CsK2Cl3 (P-3m1) by r²SCAN => computed energy band gap 5.58 eV
IrCo3Ni (Imm2), +2% biaxial strain in the (010) plane, other dimensions held by r²SCAN => computed energy band gap 0.00 eV